At the GGA-PBEsol level, YNiF5 (C2/c) (remark: not the ground state) shows a frequency of the lowest Γ-point optical mode (negative values denote imaginary frequencies) of 48.31 cm^-1.
According to GGA-PBEsol, tetragonal HfZrAuAg (P4mm) has a frequency of the lowest Γ-point optical mode (negative values denote imaginary frequencies) of 112.7 cm^-1.
According to GGA-PBEsol, monoclinic K2PbSn2Se4 (C2/m) has a frequency of the lowest Γ-point optical mode (negative values denote imaginary frequencies) of 37.83 cm^-1.
According to PET-OMat-S (machine-learned potential), tetragonal ScHfCo2 (P4/mmm) has a frequency of the lowest Γ-point optical mode (negative values denote imaginary frequencies) of 108.2 cm^-1.